First-principles data

Sc₄Ag₂ZnGa (R3̄m, no. 166); DFT-r2SCAN; average QTAIM atomic volume of Sc: 12.2 Å^3; average QTAIM atomic volume of Ag: 27.2 Å^3; average QTAIM atomic volume of Zn: 24.6 Å^3; average QTAIM atomic volume of Ga: 27.4 Å^3